First-principles data

tetragonal ZrSnSe2S2 [P-4, tetragonal]; r2SCAN; volume 31.4 Å³/atom
monoclinic AlBPSb [Pm, monoclinic]; PBEsol; density of states within about 0.2 eV of the Fermi level 0.136 states/eV per atom